Computed values

[PBEsol+DMFT] tetragonal MnSrGe in P4/nmm, +2% uniaxial strain along [001], other dimensions held: theoretical band gap = 0.00 eV
[HSE06] chalcopyrite AgInS2 in I-42d: theoretical band gap = 1.52 eV [expt.: band gap 1.87 eV (chalcopyrite, 300 K)]
[DD-RSH-CAM] orthorhombic bismuth indate (BiInO3) in Pmc2_1, on the lattice of BiGaO3: theoretical band gap = 3.98 eV
[PBEsol] stannite CZGS, -0.5% biaxial strain in the (001) plane: theoretical band gap = 0.42 eV [expt.: unstrained Cu2ZnGeS4 (stannite, I-42m): band gap 2.25 eV (300 K, direct)]